formula & system & theory & remark & result \\
\hline
gaseous SbH2Me & name: dihydrido(methyl)antimony & ωB97M-V//ωB97X-D3(BJ) & - & energy change of the cation on relaxation from the neutral geometry -0.52 eV \\
gaseous MoOBr3 & name: tribromooxomolybdenum & ωB97M-V//ωB97X-D3(BJ) & - & energy change of the cation on relaxation from the neutral geometry -0.32 eV; energy change on structural relaxation of the anion after vertical electron attachment -0.47 eV \\
gaseous tBuSH & name: tert-butanethiol & ωB97M-V//ωB97X-D3(BJ) & - & energy change of the cation on relaxation from the neutral geometry -0.08 eV \\
gaseous SnF2(NH2) & name: amidodifluorotin & ωB97M-V//ωB97X-D3(BJ) & a structure keeps a stray imaginary mode & energy change of the cation on relaxation from the neutral geometry -0.90 eV \\
gaseous SnO(OH)2 & name: dihydroxooxotin & ωB97M-V//ωB97X-D3(BJ) & - & energy change of the cation on relaxation from the neutral geometry -0.43 eV; energy change on structural relaxation of the anion after vertical electron attachment -1.23 eV \\
gaseous Ta(NtBu)(NEtMe)3 & name: (tert-butylimido)tris(ethylmethylamido)tantalum (TBTEMT) & ωB97M-V//ωB97X-D3(BJ) & - & energy change of the cation on relaxation from the neutral geometry -0.52 eV \\
gaseous SnMeBr2 & name: dibromo(methyl)tin & ωB97M-V//ωB97X-D3(BJ) & - & energy change of the cation on relaxation from the neutral geometry -0.95 eV; energy change on structural relaxation of the anion after vertical electron attachment -0.69 eV \\
gaseous GeF3(OH) & name: trifluoro(hydroxy)germane & ωB97M-V//ωB97X-D3(BJ) & - & energy change of the cation on relaxation from the neutral geometry -0.99 eV \\
gaseous FeOBr2 & name: dibromooxoiron & ωB97M-V//ωB97X-D3(BJ) & spin-contaminated & energy change on relaxation and rearrangement of the cation after vertical ionization -1.19 eV \\
gaseous Ni(OAc) & name: (acetato)nickel & ωB97M-V//ωB97X-D3(BJ) & - & energy change of the cation on relaxation from the neutral geometry -0.19 eV \\
gaseous TeI & name: tellurium monoiodide & ωB97M-V//ωB97X-D3(BJ) & - & energy change of the cation on relaxation from the neutral geometry -0.02 eV; energy change on structural relaxation of the anion after vertical electron attachment -0.11 eV \\
gaseous SnH3(iPr) & name: trihydrido(isopropyl)tin & ωB97M-V//ωB97X-D3(BJ) & - & E$_{cation}$(relaxed, weakly bound fragments) − E$_{cation}$(neutral geometry) -1.09 eV \\
gaseous CFClBr2 & name: dibromochlorofluoromethane & ωB97M-V//ωB97X-D3(BJ) & - & energy change on relaxation and rearrangement of the cation after vertical ionization -0.44 eV; energy change on structural relaxation of the anion after vertical electron attachment -1.18 eV \\
gaseous MeCpH & name: 1-methylcyclopentadiene & ωB97M-V//ωB97X-D3(BJ) & - & energy change of the cation on relaxation from the neutral geometry -0.20 eV \\
gaseous P(OMe) & name: methoxophosphorus & ωB97M-V//ωB97X-D3(BJ) & - & energy change of the cation on relaxation from the neutral geometry -0.35 eV; energy change on structural relaxation of the anion after vertical electron attachment -0.11 eV \\
gaseous RuS2 & name: ruthenium disulfide & ωB97M-V//ωB97X-D3(BJ) & a ground state's spin is unsure; spin-contaminated & energy change on relaxation and rearrangement of the cation after vertical ionization -1.39 eV \\
gaseous GeMe & name: methylgermanium & ωB97M-V//ωB97X-D3(BJ) & - & energy change of the cation on relaxation from the neutral geometry -0.07 eV; energy change on structural relaxation of the anion after vertical electron attachment -0.06 eV \\
gaseous Pt(CO)2(PF3) & name: dicarbonyl(trifluorophosphine)platinum & ωB97M-V//ωB97X-D3(BJ) & - & energy change of the cation on relaxation from the neutral geometry -1.04 eV; energy change on structural relaxation of the anion after vertical electron attachment -0.23 eV \\
gaseous TaCl3(OiPr) & name: trichloro(isopropoxo)tantalum & ωB97M-V//ωB97X-D3(BJ) & - & energy change of the cation on relaxation from the neutral geometry -0.86 eV \\
gaseous ZnH(SH) & name: hydrido(sulfanyl)zinc & ωB97M-V//ωB97X-D3(BJ) & - & energy change of the cation on relaxation from the neutral geometry -0.13 eV \\
gaseous GeMe2(CF3) & name: dimethyl(trifluoromethyl)germanium & ωB97M-V//ωB97X-D3(BJ) & - & energy change of the cation on relaxation from the neutral geometry -1.05 eV; energy change on structural relaxation of the anion after vertical electron attachment -0.76 eV \\
gaseous BH2(SiH3) & name: (silyl)borane & ωB97M-V//ωB97X-D3(BJ) & - & energy change of the cation on relaxation from the neutral geometry -1.33 eV; energy change on structural relaxation of the anion after vertical electron attachment -0.18 eV \\
gaseous SnH2I & name: dihydridoiodotin & ωB97M-V//ωB97X-D3(BJ) & - & energy change of the cation on relaxation from the neutral geometry -0.83 eV; energy change on structural relaxation of the anion after vertical electron attachment -0.72 eV \\
gaseous Si3H8 & name: trisilane & ωB97M-V//ωB97X-D3(BJ) & - & energy change of the cation on relaxation from the neutral geometry -0.82 eV \\